Computed values

Compound  Space group  Functional  Result  expt.
Pd₅Cu₂Au  Immm, No. 71  r²SCAN  bandwidth of hyperbolic dispersion 0.00 eV; average interband ε₂ between 800 and 2500 nm 47  -
LaAg₄Zn  F-43m, No. 216  r²SCAN  CIE L* 84; a* coordinate in CIELAB color space 1; yellowness (b*) 6; colour coordinate C* (CIELAB) 7  -
IrIn₈Bi₂  P-1, No. 2  r²SCAN  Drude plasma energy ħΩ_p 3.75 eV; root-mean-square Fermi velocity 6.23 ×10⁵ m/s; resistivity–mean free path product (ρλ) 23.5 ×10⁻¹⁶ Ω m²; smallest intraband plasma frequency 3.23 eV; plasma frequency along the direction where it is highest 4.39 eV; ρλ along the most favorable axis 17.5 ×10⁻¹⁶ Ω m²  -
Cu₃CrTe₂S₂  Cmm2, No. 35  r²SCAN  density of electronic states at ε_F 0.27 per eV per atom  -
SiO₂  Ama2, No. 40  r²SCAN shifted to the HSE06 gap  refractive index at 589 nm for light polarized along a 1.45; RI at 589 nm (along b) 1.45; refractive index along the c axis at 589 nm 1.46  SiO2 (quartz, P3121): refractive index = 1.5534 (single crystal, at 589 nm, along c, unirradiated); SiO2 (α-quartz, P3121): refractive index = 1.544 (at 589 nm, in the basal plane)
Rb2NaNpO4  P2/m  r²SCAN+U  E_above_hull 0.0 meV per atom; ρ_calc 5.98 g/cc  -
Rb₃BeF₅  I4/mcm, No. 140  r²SCAN  average QTAIM atomic volume of Rb 24.5 Å3; average QTAIM atomic volume of Be 1.3 Å3; average QTAIM atomic volume of F 16.1 Å3  -
Mg₂Pt₂Zn₃  C2/m, No. 12  r²SCAN  elastic stiffness constant C46 -11.2 GPa  -
Sc₃Ni₄Ge₄  Immm, No. 71  r²SCAN  Ge 4p orbital occupancy per atom 3.2; normalized first moment of the occupied Ge 4p projected density of states about E_F -3.56 eV  -
Hf2FeCoRh2Al2  P-4m2  r²SCAN  nearest-neighbour Co–Al distance 2.66 Å; nearest-neighbour Fe–Al distance 2.66 Å; nearest-neighbour Hf–Fe distance 2.66 Å; nearest-neighbour Hf–Rh distance 2.66 Å; nearest-neighbour Rh–Al distance 2.66 Å  -
SrMg3Al2  C2/m  r²SCAN  real part of the dielectric constant at a wavelength of 633 nm -5.7; ε″(633 nm) 24  -
Y₂Ru₂Si₂C  C2/m, No. 12  r²SCAN  ρλ along the worst axis 30.8 ×10⁻¹⁶ Ω m²  -
Cs2SrP2O7  C2/c  HSE  calculated minimum vertical gap between the valence and conduction bands 6.74 eV; calculated E_g^SOC 6.74 eV  -
Sr₂RhO₅  Pnma, No. 62  r²SCAN  hole effective mass along the c axis 8.0 mₑ; hole effective mass along [010] 16 mₑ; hole mass along the a-axis 21 mₑ  -
KCaPO₄  Pnma, No. 62  r²SCAN shifted to the HSE06 gap  refractive index in the long-wavelength limit 1.65; clamped-ion dielectric permittivity ε(∞) 2.72; index of refraction at 589 nm 1.66; optical anisotropy Δn in the long-wavelength limit 0.016; birefringence Δn at 589 nm 0.016; constringence 74  -
Bi4CoS7  C2/m  r²SCAN  average spin moment m_s per Co site including the moments it induces 3 μ_B  -